Calculated properties

At the rev-vdW-DF2 level, diffusion of the interstitial C along the coincidence interface of Al-terminated θ-CuAl2(001) with two sheets of graphene (supercell with 3:20 surface unit cells, rotation angle 15°, in-plane strains in graphene of 3.5% and -0.4%) (remark: the same calculation in r2SCAN missed its lab check; an idealized interface) shows a segregation energy relative to the same defect in bulk CuAl2 (negative = favourable) of 0.17 eV.
According to r2SCAN, an O atom (bonded to 1 In, 1 Ga and 1 Zn; 3.71 Å from the defect) at an O vacancy (charge 0; the missing O was bonded to 1 Ga and 2 Zn; nearest metals Ga at 1.4 Å, Zn at 1.5 Å, Zn at 2.1 Å, Zn at 3.1 Å and In at 3.5 Å) in amorphous In-Ga-Zn oxide (In:Ga:Zn = 2:1:3) (remark: such values missed their lab check; a learned potential made the glass) has a ¹⁷O quadrupole coupling constant (C_Q) of 3.64 MHz and a ηQ of 0.32.
At the r2SCAN level, a freestanding nanowire (growth direction [010], diameter 0.93 nm) of ruthenium silicide (Ru2Si) (space group No. 62) (longitudinal transport at 300 K, one 21-atom Ru14Si7 unit per period) (remark: not checked against measurements; magnetic here, unlike the bulk, perhaps spuriously; functionals differ widely on its moments; another spin state competes) shows a ballistic conductance Gb with EF shifted by -0.2 eV of 4.07 G₀, a ballistic conductance Gb with EF shifted by -0.1 eV of 3.87 G₀, a ballistic conductance Gb with EF shifted by +0.1 eV of 3.17 G₀ and a ballistic conductance Gb with EF shifted by +0.2 eV of 3.80 G₀.
According to binary-encounter-Bethe (BEB) theory on G0W0 levels//ωB97X-D3(BJ), gaseous CHBr2 (name: dibromomethyl radical) (remark: not checked against measurements) has an electron energy at the ionization cross section maximum of 63 eV.
According to r2SCAN+rVV10, a bilayer of BiTeBr (Te-Bi-Br from the bottom) on BiTeBr (Br-Bi-Te from the bottom) with its upper layer shifted 1/6 of the cell's long diagonal from AcB BaC stacking (sites lettered from the bottom, anions in capitals, AcB CbA is at 1/3) (remark: not checked against measurements) has an E − E(AcB CbA) of 56.47 meV per unit cell and an interlayer distance between facing atomic planes of 3.788 Å.
At the r2SCAN level, a defect pair of Si incorporated on the Al sublattice and a H interstitial defect (Si_Al–H_i) in rhombohedral LaAlO3 (space group No. 167) (charge 0, C1 symmetry, local vibrational mode: the highest of 3) (remark: may depend on the cell's size and k-points) shows a mode kinetic energy fraction on the defect H of 0.99 and a vibration angle of the defect's H atom with respect to the c-axis of 56 degrees.
According to DD-r2SCAN, a defect pair of Cu incorporated on the Zn sublattice and a H interstitial defect (Cu_Zn–H_i) in wurtzite ZnO (space group No. 186) (overall spin moment 1 μB when the defect charge is +1, 0 μB when it is 0) (remark: such barriers missed their lab check, and real ones can be far lower) has a classical electron capture barrier at charge +1 from the configuration coordinate diagram of 0.01 eV, a Marcus-theory energy barrier to electron capture, initial charge +1 of 0.00 eV, a classical hole-capture energy barrier from the crossing of the configuration-coordinate curves, initial charge 0 of 0.42 eV and a Marcus hole-capture barrier, q = 0 of 0.45 eV.
According to DD-PBE0 on HSE06 geometries, a defect pair of an As-on-Ga antisite and a Ga-site vacancy (AsGa–VGa) in zinc-blende GaAs (space group No. 216) (charge -2, spin 1/2, about Cs symmetry, nucleus: As with 2 Ga at 2.47 Å and 1 As at 2.50 Å, 4.36 Å from the atom with the most spin) has an arsenic-75 quadrupolar coupling constant CQ of 153 MHz and a net unpaired spin inside the atomic Voronoi polyhedron of 0.107 electrons.
According to rev-vdW-DF2, an ordered monolayer of the sulfonic acid C12H26O3S (R-SO3H → RSO3* + ½ H2, R = dodecyl) on clean NiAl(110) (4.33 molecules/nm², 1 per cell) has a number of gauche defects in the tails of 0 per cell, an average number of bonds formed with the substrate of 2 per molecule and an average distance from the adsorbate's O to the surface Al atoms it is bonded to of 1.92 Å.
According to r2SCAN, the Cl-for-Si substitution at the coincidence interface of N-terminated wurtzite AlN(000-1) on tetragonal MoSi2(110) (substitutional on Si (0.9 Å from the interface plane, one solute per 0.71 nm²), 4:9 commensurate cells, misorientation 0.1°, AlN strains -2.8% and -3.1%) (remark: not checked against measurements; an idealized interface, with no sites tried inside the AlN) has a segregation energy relative to a substitutional site in bulk MoSi2 (negative = favorable segregation) of -2.86 eV.
At the RPBE//rev-vdW-DF2 level, the surface reaction HCOOH_ads → CHOH_ads + O_ads on single-crystal Ir(100) shows a forward barrier Ea,fwd, referenced to the adsorbed reactant of 0.85 eV and an apparent activation energy relative to the gas-phase reactant of 0.65 eV.
At the TASK on r2SCAN geometries level, AlN (space group P63mc) doped with 1.3×10²¹ cm⁻³ Sn (2.78% of the Al sublattice) (without spin-orbit coupling, periodic arrangement of neutral dopant atoms, undoped bulk r2SCAN cell dimensions) (remark: not checked against measurements) shows a mean energy of the minority-spin Sn p level in the conduction band (above the valence band edge) of 6.55 eV, a bottom of the minority-spin Sn p level in the conduction band (above the valence band edge) of 6.30 eV, a top of the minority-spin Sn p level in the conduction band (above the valence band edge) of 6.77 eV, a filling of the minority-spin Sn p level in the conduction band of 0.0 % and a share on Sn of the minority-spin Sn p level in the conduction band of 30 %.
According to r2SCAN, a defect pair of Si incorporated on the Al sublattice and a H interstitial defect (Si_Al–H_i) in corundum (Al2O3) (M_tot = 1 μ_B at q = -1, M_tot = 0 μ_B at q = -2, metastable state at q = -1) (remark: it has rearranged away from the named sites; this method missed its lab check) has a (2-/-) thermodynamic transition level above the valence band edge of 5.77 eV and a (2-/-) thermodynamic transition level below the conduction band edge of 1.38 eV.
According to rev-vdW-DF2 on r2SCAN+rVV10 geometries, the reaction Mg-O + HF → Mg-F + H-O of one molecule with one Mg-O bond in MgAl2O4 in the amorphous state (for the bond with the lowest-energy transition state found) (remark: barely checked against measurements; a learned potential made the glass; probably about 0.2 eV too low, to judge by coupled cluster on molecules; the search is unsure in glasses with a metal; the molecule may have easier ways to react; the attacked bond doesn't fully break; includes the molecule's move from another atom, where it may react more easily) has a ΔE‡ relative to the molecule's lowest minimum beside the bond of 0.12 eV.
At the r2SCAN+rVV10//rev-vdW-DF2 level, the reaction ZrCl2* → ZrCl* + Cl* on Al-terminated D023-ZrAl3(110) (remark: the same calculation in rev-vdW-DF2 missed its lab check) shows a forward barrier Ea,fwd, referenced to the adsorbed reactant of 0.77 eV.
According to r2SCAN with semicore states, a Zn atom (bonded to 4 O at 1.92 to 2.03 Å) in amorphous In-Zn-O with In:Zn = 1:3 (pristine, quenched model 7) (remark: such values missed their lab check; a learned potential made the glass) has a zinc-67 quadrupolar coupling C_Q of 24.6 MHz.
According to LC-ωPBE-D3(BJ)/SMD//B3LYP-D4, the aqueous cleavage of the Sn-O bond of Sn(CH3)(OH)2-OSn(OH)2CH3 (a cluster model of a tin-oxo resist) by two HF (1 M pre-complexed etchant, +3 explicit H2O, new metal-ligand bond forms first) (remark: this method missed its lab check; includes the metal's uptake of water; the metal may hold too few waters; forms with a further bridge, which can be much lower, were left out) has a Gibbs free energy of the product complex relative to the separated reactants at 25 °C of -55.9 kJ/mol.
According to rev-vdW-DF2, Bi_3 cluster on the bare buckled-dimer Ge(100) surface in its p(2×2) cell (lowest-energy structure found, unreacted with the surface) (remark: the same calculation in r2SCAN+rVV10 missed its lab check; may include a change of the surface itself) has an average adatom–adatom binding energy per atom of the cluster, isolated-adatom reference (positive = attractive) of 0.46 eV, a detachment energy of one atom to an isolated adatom of 0.26 eV and an Eb = (E_slab + n E_atom − E_cluster/slab)/n of 2.92 eV.
At the r2SCAN level, Hf on Ti's site in rutile TiO2 (space group P42/mnm) (remark: this charge state isn't settled) shows a net atomic charge of Hf from Bader analysis, defect charge state +2 of 2.73 e.
According to r2SCAN+rVV10, one He atom in La2O3 in the amorphous state (solute at rest in its lowest-energy site in one amorphous cell, centred 2.8 Å from the nearest atom of the solute-free host, minimum solute–host separation r(He–La) = 2.82 Å) (remark: a learned potential made the glass) has a Bader atomic charge Q(He) of -0.03 e, a greatest distance moved by any atom of the glass of 0.03 Å and a strain energy stored in the glass of 0.00 eV.
According to PBEsol ΔSCF on r2SCAN+rVV10 geometries, a surface N atom (bonded to 3 Si; 2.0 Å below the adsorbate-free surface's top heavy atom) beside reacted ZrCl4 (split into Cl2Zr (on N and Si) and 2 × Cl (on Si)) on clean β-Si3N4(10-10) slab (adsorbed at an areal density of 0.76/nm²) (remark: its lab check passed, but had no case like this; other products may be lower) has a N 1s binding energy (referenced to the vacuum level of the adsorbate-free surface, calibrated to one measured line) of 403.80 eV and a N 1s CLS relative to the substrate component of 0.14 eV.
According to optB88-vdW//rev-vdW-DF2, the dissociation of adsorbed HCOOH into adsorbed HCOO and H on CH2CHCHCH2-precovered Ru(0001) (2.0 CH2CHCHCH2 per nm²) (simulation cell of 1.02 nm² in the surface plane) (remark: not checked against measurements) has an energy of reaction with all species adsorbed separately of -0.98 eV.
According to rev-vdW-DF2, the sublimation In2(C8H18As)2(Et)4(s) → In2(C8H18As)2(Et)4(g) (C8H18As has SMILES CC(C)(C)[As-]C(C)(C)C) (molecular solid, P2/c, 2 f.u. per primitive cell) (remark: this method missed its lab check on differences between like compounds) has a ΔE_ZPE (gas minus crystal) of -3.2 kJ/mol.
According to r2SCAN+rVV10, the band of the bend of SiH bonded to C and two Si (mixed with the C-Si stretch of SiH2 bonded to C and Si; skeletal bend at C bonded to four Si; the highest in wavenumber of 3 such; one mode per cell) at the reacting site after the step Si2H6(g) → Si2H5* + H* (at the two atoms of one dimer (bare Si and bare C)) on pristine Si(001)(2×1) (lateral cell size 2.4 nm²) (remark: not checked against measurements; the product may have lower forms) has an out-of-plane IR intensity per cell of 2.2 km/mol.